First-principles data

compound  symmetry  case  theory  remark  result
ScAl3  R-3m  on the lattice of YAl3  MS-B86bl  -  near-Fermi-level density of states (DOS, window half-width ≈ 0.4 eV) 0.393 states/eV per atom
Mg3Zn3GeO8  No. 12  -  MACE-MPA-0 (machine-learned potential)  -  atomic volume 10.5 Å^3/atom
CaMn2P2  P-3m1  -0.75% uniaxial strain along [0001]  TPSS  doubtful  atomic volume 16.7 Å^3/atom
BaYAgS2Te  No. 63  -  PET-MAD-S 1.6 (machine-learned potential)  -  atomic volume 28.7 Å^3/atom
Ga2GeTe4  C2/m  -  MACE-MPA-0 (machine-learned potential)  -  isotropic shear modulus μ (Hill approximation) 14.70 GPa; modulus of elasticity (Hill average) 36.95 GPa; Poisson's ratio (Hill) 0.256; speed of sound (longitudinal, polycrystalline) 2.818 km/s; transverse acoustic velocity v_T in polycrystalline form 1.613 km/s; Debye temperature from elastic wave velocities 171.1 K
TiSiC2  No. 115  -  r²SCAN  -  hole effective mass (harmonic mean over directions) 1.234 m_e
La2RuCuZn4  No. 38  -  GGA-PBEsol  -  bulk modulus K 78 GPa
Ta4NbW  No. 12  -1.6% biaxial strain in the (010) plane  GGA-PBEsol  -  atomic volume 17.0 Å^3/atom
RhPt2Zn  No. 123  -  HSE  without LO-TO splitting  maximum zone-center phonon frequency (no LO-TO splitting) 220 cm⁻¹
Hf3TiSe8  No. 1  -  SCAN  -  average electron effective mass 1.01 m_e
V2Co3Ni  No. 65  at 10 GPa  LDA  -  atomic volume 10.2 Å^3/atom
Si7C  Amm2  -  PET-OMat-S (machine-learned potential)  -  atomic volume 17.6 Å^3/atom
lithium hafnium chloride  No. 162  -  rVV10  -  atomic volume 22.4 Å^3/atom
BePb2SSe2  No. 164  -  r²SCAN  -  atomic volume 23.3 Å^3/atom
Mg6Se4TeS  No. 8  -  GGA-PBEsol  -  ΔH_f -1.16 eV per atom
TlCdSbCl6  No. 149  -  GGA-PBEsol  -  hole effective mass (harmonic mean over directions) 1.719 m_e; isotropic shear modulus μ (Hill approximation) 5.62 GPa; modulus of elasticity (Hill average) 15.20 GPa; stiffness matrix element C11 32.16 GPa; stiffness matrix element C12 20.34 GPa
Sr2CdSb2  No. 36  -0.5% uniaxial strain along [001]  HSE  -  calculated lowest direct band-gap energy E_dir 1.277 eV; strain energy 0.068 meV/atom; axial stress under uniaxial loading (tensile positive) -0.126 GPa
SrAg3Ga  No. 107  -  r²SCAN  -  lattice parameter a 4.772 Å; unit-cell edge length c 9.963 Å; theoretical density 7.041 g/cm³; average nearest-neighbour interatomic distance 2.734 Å
Cd4ZnSeTe4  No. 119  -2.25% biaxial strain in the (001) plane, other dimensions held  HSE  -  lowest optical phonon frequency at Γ (imaginary shown as negative) 28.61 cm⁻¹
orthorhombic magnesium silicon nitride  -  +1.5% biaxial strain in the (100) plane  r²SCAN  -  atomic volume 10.8 Å^3/atom
Ag2PbCl4  No. 12  -  GGA-PBEsol  -  average electron effective mass 0.65 m_e
ZrRuFeSi  No. 216  -  HSE  -  stiffness matrix element C44 123.4 GPa; Poisson's ratio (Hill) 0.262; speed of sound (longitudinal, polycrystalline) 6.937 km/s; transverse acoustic velocity v_T in polycrystalline form 3.942 km/s; Debye temperature from elastic wave velocities 544.5 K
LaZnPO  No. 166  -  r2SCAN+D3(BJ)  -  hole effective mass (harmonic mean over directions) 0.423 m_e
ZnP2Te  R3m  -  rev-vdW-DF2  without LO-TO splitting  maximum zone-center phonon frequency (no LO-TO splitting) 377 cm⁻¹
CuAgAl2Se4  No. 82  -  LDA  -  bulk modulus K 74 GPa
TaNbS2  P-31m  -  HSE  -  ΔH_f -0.95 eV per atom
SrPdAs  No. 63  -  PET-OMAD-S (machine-learned potential)  -  highest zone-center phonon frequency of the computed cell 232.0 cm⁻¹
MgHfN2  No. 141  +3.6% uniaxial strain along [100]  M11-L  -  calculated band gap 1.24 eV
CdInAsS  No. 160  -  AM05  doubtful: the gap is so narrow that the bands may be crossed or inverted  calculated band gap 0.10 eV
TiMoSi4C6  Pmm2  -  TPSS  doubtful: it includes the strain energy of another functional's geometry  ΔH_f -0.12 eV per atom
Cd6S5Se  No. 157  -  r²SCAN  -  ΔH_f -0.82 eV per atom
Sc5In3N8  No. 47  -  r²SCAN  -  atomic volume 11.9 Å^3/atom